According to DD-RSH-CAM, Mg4NiO5 (space group C2/m) (spins up-up-down) has a maximum site-projected spin moment of 1.818 Bohr magnetons.
According to PBEsol, Ag2In2S3Te (space group C2) has a heat of formation of -0.36 eV per atom.
According to HSE06, PbBeZn2S4 (space group P3m1) has a theoretical density of 4.644 g/cm3, an average nearest-neighbor distance ⟨dNN⟩ of 2.312 angstrom, a unit-cell parameter a of 3.774 angstrom, a unit-cell edge length c of 13.77 angstrom and an average S-site bond length (first coordination sphere) of 2.299 angstrom.
At the r²SCAN level, NaHgSe (space group C2/m) (ε_[001] = -1%, uniaxial) shows an average electron effective mass of 0.35 m₀.
According to PBEsol, Ga2Al5P7 (space group R3m) (remark: without LO-TO splitting) has an ω_max(Γ) of 471 cm-1.
At the HISS level, PtCo3Pd (space group Imm2) (on the lattice of FeCo3Pd) shows a net magnetization of 1.37 μB per atom.
According to PBEsol, Y6OsO12 (space group R-3) has a net magnetization of 0.11 μB per atom.
According to GAM, TiNi5Cu2 (space group I4/mmm) (-1.6% isotropic strain within the (001) plane) has a calculated E_gap of 0.00 eV.
At the PBEsol level, MgAs2 (space group Cmce) shows a compression modulus of 57 GPa.
According to rev-vdW-DF2, Sc4PtAg3 (space group P4/mmm) has a calculated E_gap of 0.00 eV.
According to r²SCAN, Sr2Ni2As2N (space group C2/m) has a mean density of states in a window of roughly ±0.2 eV centred on EF of 0.572 states/eV per atom.
Experimentally, unstrained CdS (wurtzite, P63mc) has a band gap of 2.5 eV. According to r²SCAN, wurtzite cadmium(II) sulfide (ε_[1-100] = +1%, uniaxial) has a calculated minimum direct band gap of 1.596 eV.
According to GW (G0W0 from r2SCAN), B4P3As (space group P3m1) (+2.4% shear strain between [11-20] and [1-100]) has a calculated E_gap of 1.36 eV.
According to PBEsol, Ni2Ag6In (space group Immm) has a Debye temperature from elastic wave velocities of 258.5 K.
At the r²SCAN level, Ti4Mo3 (space group C2/m) (-1.5% isotropic strain within the (100) plane) shows a mean density of states in a window of roughly ±0.2 eV centred on EF of 1.177 states/eV per atom, a strain energy per atom of 5.153 meV/atom and a mean in-plane stress (negative in compression) of -3.121 GPa.
At the PBEsol level, In3BiTe2 (space group I4/mmm) shows an atomic volume of 29.2 Å³ per atom.